First-principles data

compound & symmetry & system & functional & remark & surface energy γ [J m-2] & measured \\
\hline
Nb$_{2}$TaC$_{3}$ & I4/mmm, no. 139 & (001) surface, 6.7 Å slab & DFT (r2SCAN) & doubtful: it includes the strain energy of another functional's geometry & 1.57 & - \\
ZrS (zirconium monosulfide) & P4/nmm, no. 129 & (110) surface, 10.2 Å slab & SevenNet-0 (machine-learned potential) & - & 0.41 & - \\
CaV$_{2}$O$_{6}$ (calcium metavanadate) & C2/m, no. 12 & (110) surface, 6.8 Å slab & CHGNet 0.3.0 (machine-learned potential) & - & 0.28 & - \\
wurtzite indium monoarsenide & P6$_{3}$mc, no. 186 & (11$\bar{2}$0) surface, 4.4 Å slab & SevenNet-l3i5 (machine-learned potential) & - & 0.37 & InAs (F-43m): surface energy 0.43 J/m² (single crystal, (110) face, indentation) \\